Calculated properties

HfO2 (T phase, P42/nmc symmetry), pinned to the (101) surface mesh of the polar phase at -1% biaxial strain, own lowest-energy film orientation by HSE06 on r²SCAN+rVV10 geometries (remark: not checked against measurements) => theoretical energy band gap 6.3 eV
bare Mo(110), C atom (bonded to 2 H, N and C; one of 3 alike) of intact adsorbed NEt3, coverage 0.89 per nm² by r²SCAN+rVV10 => d_min(C–H) 1.09 Å, maximum bond distance r_max(C–H) 1.11 Å, C-N bond distance 1.49 Å, length of the C–C bond 1.52 Å, z coordinate relative to the highest non-hydrogen atom of the slab without adsorbate 2.9 Å
zinc-blende gallium antimonide, Cl substitutional on Sb (ClSb) by HSE06 hybrid DFT => nearest-neighbour Cl–Ga distance, charge state -2 2.44 Å, Cl dopant offset from the lattice site at q = -2 1.54 Å
low-density amorphous InGaZnO4 (4.75 g/cm³), In atom (with a share of the trapped electrons; neighbours O at 2.04, 2.12 and 2.17 Å; nearest metal In at 2.77 Å; 2.07 Å from the defect) at an O vacancy (charge 0; the missing O was bonded to 2 In and 1 Zn; nearest metals In at 2.1 Å, In at 2.2 Å, Zn at 2.5 Å, Zn at 2.8 Å and Zn at 3.6 Å) by r2SCAN meta-GGA (remark: such values missed their lab check, which had only other elements; a learned potential made the glass) => ¹¹⁵In nuclear quadrupole coupling constant (C_Q) -307 MHz, EFG tensor asymmetry 0.19